gas-phase ion-pair formation e⁻ + V(NMe2) → V⁻ + NMe2⁺ (rearranged) + e⁻ by B2GP-PLYP-D3(BJ)//ωB97X-D3(BJ) (remark: not checked against measurements) => thermodynamic energy threshold E$_{thr}$ at 0 K 8.21 eV
zinc-blende-type ZnS alloyed with Mg at a cation fraction of 50%, stress-free, one quasi-random Zn24Mg24S48 cell by GGA-PBEsol (remark: not checked against measurements) => lattice constant a 5.503 angstrom
HCOOH* → CHOH* + O* on Ru(0001) with 5.9 × 10¹⁴ O atoms/cm² present beforehand, 1.02 nm² cell by optB88-vdW//rev-vdW-DF2 (remark: the same calculation in rev-vdW-DF2 missed its lab check on clean surfaces' barriers; the barrier may be too high, as the path starts above the reactants' lowest state) => forward activation barrier from the adsorbed reactant 1.22 eV, reverse activation energy relative to the separately adsorbed products 0.87 eV, coverage-induced shift of the transition-state energy from its clean-surface value, both relative to the gas phase 0.41 eV
SiH$_2$Cl$_2$ on m-ZrO$_2$($\bar{1}$11) bearing 2.3 singly coordinated OH, 2.3 bridging OH and 2.3 molecular H$_2$O per nm², coverage 0.75 per nm², intact by RPBE-D3//r2SCAN+rVV10 (remark: not checked against measurements; partly dissociated, with a bond stretched by over 18%; at best metastable, as a reacted form is lower in r2SCAN+rVV10; a bond of the surface opens) => adsorption energy E$_{ads}$ (negative = exothermic) -1.04 eV
amorphous In-Ga-Zn oxide (In:Ga:Zn = 1:3:2), O atom (bonded to 2 Ga and 1 Zn; to 2 Ga and 2 Zn without the defect; 2.27 Å from the defect) at an O vacancy holding two H (charge +2; as one H on metal and a hydroxyl; the missing O was bonded to 2 Ga and 2 Zn; nearest metals Zn at 1.5 Å, Ga at 1.9 Å, Zn at 2.2 Å, Ga at 2.3 Å and Ga at 3.3 Å) by r²SCAN (remark: not checked against measurements; a learned potential made the glass; without the cell's charged background, about 0.2 eV higher per unit of positive charge; with the core hole its sign may differ) => initial-state O 1s core-level binding energy shift relative to the O average in the defect-free film 0.01 eV, initial-state O 1s core-level binding energy shift relative to the same atom in the defect-free structure -0.22 eV
amorphous In-Ga-Zn-O (In:Ga:Zn = 1:4:1), In atom (bonded to 5 O; 3.81 Å from the defect) at interstitial H (charge -1; as a hydroxyl; nearest metals Ga at 2.4 Å, Ga at 2.5 Å, In at 2.5 Å, Ga at 3.3 Å and Ga at 3.5 Å) by HSE06 on r2SCAN geometries (remark: such values missed their lab check, which had only other elements; a learned potential made the glass; the structure isn't a minimum in HSE06; metals trap two of the electrons, and in HSE06 such forms are almost never as stable as charge +1; includes a lasting rearrangement of the glass; the sign means little, as η is near 1) => ¹¹⁵In quadrupole coupling C_Q (eQV_zz/h) 176 MHz
gas-phase reaction HfCpCl3 + Si(OH)(OSiH3)3 → Hf(OH)Cl3 + Si(OSiH3)3(cyclo[CHCHCHCHCH]), second reactant: a molecular model of a lone silanol; surface modeled: silica by ωB97M-V//ωB97X-D3(BJ) (remark: not checked against measurements; the saddle lies below the separated products; another of the model's groups binds in the highest saddle, which may lie too low) => 298 K activation enthalpy for the singlet channel measured from the separated-reactant asymptote 104.3 kJ mol⁻¹
Si diffusion along the Σ11 (113)[1-10] symmetric tilt grain boundary in fcc Cu by GGA-PBEsol (remark: the same calculation in r2SCAN missed its lab check) => energy of substitutional Si above the most favourable Si configuration there 0.00 eV, ΔE(Si_Cu–V_Cu) vs. the lowest-energy Si configuration there 0.98 eV, interstitial or interstitialcy Si defect energy, with the most stable Si state there as zero 1.50 eV
zincblende Si$_{0.5}$Ge$_{0.5}$, complex formed by a vacancy on the silicon sublattice and a tin-on-germanium substitution, an ordered alloy, charge +1, spin 1/2, about Cs symmetry, nucleus: Si with 3 Ge at 2.39 to 2.44 Å and 1 Sn at 2.71 Å, 4.37 Å from the atom with the most spin, mean of 2 alike by DD-PBE0 on HSE06 geometries (remark: sensitive to the k-mesh) => local spin population from Voronoi analysis 0.012 electrons
shorted capacitor of wurtzite Al0.67Sc0.33N (0001) on Pt(111) and under Nb-ended NbN(111), 8 cation planes thick, ordered alloy with zigzag chains of the rarer cation, fcc Pt and rock-salt NbN strained to fit the film, abrupt single-domain model, polarized toward the top interface, planes counted from the interface that the polarization points away from by r2SCAN+rVV10 (remark: not checked against measurements; the top electrode is strained by up to 5.0%) => DOS at the Fermi level in cation layer 7 0.0085 per eV per cation, DOS at the Fermi level in cation layer 8 0.038 per eV per cation
reaction Ti(CH3CH(CH3)O)4* → Ti(CH3CH(CH3)O)3(CH3C(CH3)O)* + H* on Si/Ti-terminated C54-TiSi2(131) (axes a < b < c) by RPBE//rev-vdW-DF2 => forward activation barrier from the adsorbed reactant 1.54 eV, apparent activation barrier, referenced to the gas-phase reactant 0.49 eV
a-GaZnO (Ga:Zn = 1:2), Zn atom (bonded to 4 O; 3.07 Å from the defect) at an O vacancy holding two H (charge 0; as two H on metals; the missing O was bonded to 1 Ga and 3 Zn; nearest metals Ga at 1.8 Å, Zn at 2.1 Å, Zn at 2.2 Å, Zn at 3.1 Å and Zn at 3.2 Å) by LAK on r2SCAN geometries (remark: such values missed their lab check; a learned potential made the glass; includes a lasting rearrangement of the glass) => nuclear quadrupole coupling constant C_Q of ⁶⁷Zn 12.9 MHz
Bi2O2Se in I4/mmm, cleavage on the (101) plane, anti-ThCr2Si2-type structure, cut between atomic planes 1.10 Å apart, with Bi outermost on both sides by PBEsol on rescaled r2SCAN geometries (remark: not checked against measurements) => relaxed cleavage energy (sum over both faces, 1×1 cell) 1.063 J m-2, sum of the unrelaxed surface energies of the two cleavage faces (γ$_1$ + γ$_2$) 1.69 J m-2, critical stress σ$_c$ for rigid cleavage, estimated at the r²SCAN peak-stress opening 10.8 GPa
migration of the Cl atom deeper into TaSi$_2$ at its Si-terminated (10$\bar{1}$2) surface, 1.0 Cl atoms/nm², from its most stable site on the surface to that up to 2.15 Å deep by RPBE + harmonic transition-state theory on rescaled rev-vdW-DF2 geometries and vibrations (remark: not checked against measurements; a host atom moved far off its site; the saddle leads to a state with a displaced host atom) => base-10 logarithm of the rate constant in s⁻¹ at 200 °C -60.5, base-10 logarithm of the rate constant in s⁻¹ at 300 °C -47.8, base-10 logarithm of the rate constant in s⁻¹ at 400 °C -38.9
β-Si3N4(0001) with 6.0 NH2 and 6.0 NH per nm², O atom (in a molecule with no bond to the surface; bonded to C and Hf; O-C 1.43 Å, O-Hf 1.94 Å; one of 3 alike) of intact adsorbed Hf(OtBu)4, coverage 0.67 per nm² by r2SCAN on r2SCAN+rVV10 geometries => Bader charge on O in the ground state -1.22 e, O Bader charge (core-hole state, incl. hole charge) -0.71 e, number of electrons gained by the adsorbate on core-hole formation from Bader analysis, which overestimates the charge transfer 0.05
adsorbed SiH$_4$ on a CoSi(100) surface terminated by cobalt and silicon and already carrying 2.6 acetylacetonate ligands per square nanometer, 1.56 nm² cell, acac: acetylacetonate by optB88-vdW//rev-vdW-DF2 (remark: the same calculation in rev-vdW-DF2 missed its lab check on clean surfaces; it may split as it lands; the clean surface's cell may differ in width) => ΔΔE_ads vs. clean surface (positive = weaker binding) 0.09 eV